PbC6ClF in P-1, #2
functional: r2SCAN+rVV10
formation energy: -0.65 eV per atom

Y3Li2Rb4H11 in I4mm, #107
functional: DFT-PBE
formation energy: -0.40 eV per atom

CaBa2As2 in Cmc21, #36
functional: DFT-PBE
formation energy: -1.16 eV per atom

W3TaC4 in P-6m2, #187
functional: DFT-r2SCAN
formation energy: -0.19 eV per atom

NiCaSi2 in Cmcm, #63
functional: DFT-r2SCAN
formation energy: -0.61 eV per atom

Co2Ge3S3 in R-3
functional: DFT-PBE
formation energy: -0.35 eV per atom

FeLu6Sb2 in P-62m, #189
functional: DFT-r2SCAN
formation energy: -0.58 eV per atom

Ni2MgH4 in I4/mmm, #139
functional: DFT-r2SCAN
formation energy: -0.04 eV per atom

Al8Ni9Y2 in R-3m, #166, without spin polarization
functional: DFT-r2SCAN
formation energy: -0.63 eV per atom

PClF2 in Pnma, #62
functional: r2SCAN+D4
formation energy: -1.92 eV per atom

Al3Hf2C3N in P63/mmc, #194
functional: DFT-PBE
formation energy: -0.61 eV per atom

arsenic(III) oxide (As2O3) in R3m, #160
functional: r2SCAN+rVV10
formation energy: -1.22 eV per atom
measured: As4O6 (monoclinic, P21/c): formation enthalpy -312.8 kcal/mol (298 K)

Pb4TlPd3Rb in P6/mmm, #191
functional: DFT-r2SCAN
formation energy: -0.24 eV per atom

PbCs2F6 in Fm-3m, #225
functional: r2SCANh
formation energy: -2.63 eV per atom

sodium ferrite (NaFeO2) in P21/c, #14
functional: r2SCAN+U
formation energy: -1.76 eV per atom
measured: NaFeO2 (phase not stated): formation enthalpy -706.1 kJ/mol (298.15 K)

Cs2YScO4 in Cmc21
functional: DFT-PBE
formation energy: -2.63 eV per atom

BiThLu in I4/mmm, #139
functional: r2SCAN+rVV10
formation energy: -0.55 eV per atom

Mg9Tb in R-3m, #166
functional: DFT-PBE
formation energy: -0.01 eV per atom

MnU4N5 in Immm
functional: DFT-r2SCAN
formation energy: -1.41 eV per atom

calcium magnesium nitride (CaMg2N2) in P-3m1, #164
functional: DFT-r2SCAN
formation energy: -0.98 eV per atom

Ba9Hf7O25H4 in P1, #1
functional: DFT-HSE06
formation energy: -3.08 eV per atom

RhCoFe2 in F-43m, #216
functional: DFT-PBE
formation energy: 0.04 eV per atom

Na6C4N4 in C2/m, #12
functional: DFT-r2SCAN
formation energy: -0.35 eV per atom

Bi2PbCdMg4 in R3m, #160
functional: DFT-r2SCAN
formation energy: -0.19 eV per atom